DFT results

Q: What does PET-OMAD-S (machine-learned potential) give for ordered Mo<sub>0.5</sub>W<sub>0.5</sub>N in P-3m1?
A: The total energy with respect to the P-6m2 configuration with 12% unlike-atom pairs is 0.019 meV atom⁻¹.

Task: estimate the SCAN result for NbMo<sub>3</sub>N<sub>4</sub> in P-6m2 (P-6m2-ordered, unlike-pair fraction 6%) (remark: doubtful: it includes the strain energy of another functional's geometry).
Answer: total energy with respect to the P-6m2 configuration with 12% unlike-atom pairs -0.454 meV atom⁻¹